Simulation summary

* cobalt mononitride (CoN) (F-43m), ε_[110] = -1.5%, uniaxial: HSE (remark: without LO-TO splitting) highest Γ-point phonon frequency 688 cm^-1
* Cl6 K1 Mg1 P1 (P312), biaxial ε∥ = +1.2%, (10-10) plane: vdW-DF3-opt1 energy difference ΔE with respect to the unstrained lattice 0.737 meV/atom, direction-averaged in-plane stress σip (positive for tension) 0.375 GPa
* rock salt zirconium monocarbide (Fm-3m), ε_[111] = -1%, uniaxial: HSEsol frequency of the lowest Γ-point optical mode (negative values denote imaginary frequencies) 416.5 cm^-1
* Cs1 H1 Rb2 Te1 (P4/mmm): PET-OMat-S (machine-learned potential) frequency of the lowest Γ-point optical mode (negative values denote imaginary frequencies) 25.31 cm^-1
* Pt2PdSn (Pmmm), on the lattice of Pt2PdAl: GGA-PBEsol λe-ph 0.119, mean free path le of conduction electrons at 300 K 16.66 nm
* Cu2 Ti1 (P4/nmm): vdW-DF-C09 D(E) averaged from about 0.2 eV below to about 0.2 eV above EF 0.496 states/eV per atom
* Ir1 Ru2 Si3 (P4/mmm): MACE-MPA-0 (machine-learned potential) formation energy from the elements -0.5 eV atom⁻¹
* Ga1 Ge1 Pb1 (R-3m): r²SCAN formation energy from the elements 0.2 eV atom⁻¹